Computed values

With DFT-r2SCAN, we obtain for Pb2ZrTiO6 in R3m a density ρ of 7.970 g/cm³, a mean NN distance of 2.061 Å, a length of lattice vector a of 5.737 Å and a unit-cell parameter c of 14.24 Å.
Calculations on PtWO4 in P2/c with DFT-PBE yield a density ρ of 10.11 g/cm³, a mean NN distance of 1.919 Å, a length of lattice vector a of 4.768 Å, a lattice constant b of 6.051 Å, a unit-cell parameter c of 5.050 Å and a conventional unit-cell parameter β of 92.81 degrees.
Calculations on Fe2Co7Pd in P3m1 with DFT-PBE yield a density ρ of 9.048 g/cm³, a mean NN distance of 2.476 Å, a length of lattice vector a of 2.542 Å, a unit-cell parameter c of 20.69 Å and an average of the 12 shortest interatomic distances from the Pd site of 2.611 Å.
Calculations on Ru2Mo in C2/c with DFT-PBE yield a density ρ of 11.43 g/cm³, a mean NN distance of 2.663 Å, a length of lattice vector a of 8.310 Å, a lattice constant b of 4.768 Å, a unit-cell parameter c of 5.168 Å and a conventional unit-cell parameter β of 122.2 degrees.
With PBE+D3(BJ), we obtain for TaW2HfSe8 in P-6m2 a density ρ of 8.867 g/cm³, a mean NN distance of 2.584 Å, a length of lattice vector a of 3.399 Å, a unit-cell parameter c of 25.43 Å and an average of the 6 shortest interatomic distances from the Hf site of 2.630 Å.
With rVV10, we obtain for HfSnS2Se2 in P3m1 a density ρ of 5.787 g/cm³, a mean NN distance of 2.649 Å, a length of lattice vector a of 3.777 Å, a unit-cell parameter c of 12.06 Å and an average of the 6 shortest interatomic distances from the Hf site of 2.648 Å.
With DFT-PBEsol, we obtain for GeZrO3 in Pm-3m a density ρ of 5.138 g/cm³, a mean NN distance of 2.215 Å, a length of lattice vector a of 4.091 Å and an average of the 6 shortest interatomic distances from the Zr site of 2.045 Å.
Calculations on GaInSb2 in P3m1 with DFT-PBE yield a density ρ of 5.343 g/cm³, a mean NN distance of 2.745 Å, a length of lattice vector a of 4.532 Å, a unit-cell parameter c of 7.481 Å and an average of the 4 shortest interatomic distances from the In site of 2.835 Å.
Calculations on spinel CoRh2O4 (-2.25% equibiaxial strain in (001)) with DFT-PBE yield a density ρ of 7.102 g/cm³, a mean NN distance of 1.988 Å, a min. Co–1NN distance of 1.961 Å, a largest Co–ligand distance in the first coordination shell of 1.961 Å and a (001) out-of-plane strain of 2.498 %.
As measured, AlZr (Cmcm) has a density of 5.02 g/cm³ (X-ray density, Guinier X-ray diffraction). With DFT-PBE, we obtain for AlZr in P-6m2 a density ρ of 4.882 g/cm³, a mean NN distance of 3.035 Å, a length of lattice vector a of 3.069 Å, a unit-cell parameter c of 4.928 Å and an average of the 12 shortest interatomic distances from the Al site of 3.052 Å.
Calculations on TiSnS4 in P3m1 with r²SCAN+D3(BJ) yield a density ρ of 3.839 g/cm³, a mean NN distance of 2.493 Å, a length of lattice vector a of 3.543 Å, a unit-cell parameter c of 11.73 Å and an average of the 6 shortest interatomic distances from the Ti site of 2.450 Å.
With DFT-PBE, we obtain for MoSi in P2_13 (-1.2% equibiaxial strain in (110)) a density ρ of 7.209 g/cm³, a mean NN distance of 2.434 Å, a min. Si–1NN distance of 2.423 Å, a largest Si–ligand distance in the first coordination shell of 3.043 Å and a (110) out-of-plane strain of 0.850 %.
Measurements on unstrained InN (wurtzite, P63mc) find a density of 6810 kg/m³, or 6.81 g/cm³ (300 K). With DFT-PBEsol, we obtain for rocksalt InN in Fm-3m (-0.75% equibiaxial strain in (001)) a density ρ of 8.633 g/cm³, a mean NN distance of 2.303 Å, a min. N–1NN distance of 2.303 Å, a largest N–ligand distance in the first coordination shell of 2.336 Å and a (001) out-of-plane strain of 0.669 %.
With DFT-PBE, we obtain for Pt7FeNi8 in Fmmm a density ρ of 14.86 g/cm³, a mean NN distance of 2.608 Å, a length of lattice vector a of 5.389 Å, a lattice constant b of 10.78 Å, a unit-cell parameter c of 14.55 Å and an average of the 14 shortest interatomic distances from the Pt site of 2.799 Å.
With DFT-r2SCAN, we obtain for Ti2GeSiO8 in C2/m a density ρ of 4.719 g/cm³, a mean NN distance of 1.843 Å, a length of lattice vector a of 8.937 Å, a lattice constant b of 5.701 Å, a unit-cell parameter c of 4.482 Å and a conventional unit-cell parameter β of 90.36 degrees.
With DFT-PBE, we obtain for Sn2SSe in R-3m a density ρ of 5.508 g/cm³, a mean NN distance of 2.953 Å, a length of lattice vector a of 4.205 Å, a unit-cell parameter c of 20.58 Å and an average of the 6 shortest interatomic distances from the Sn site of 2.973 Å.